DFT results

We ran revTPSS on La₂MgO₄ [I4/mmm] and found that its CBM effective mass is 0.52 m_0.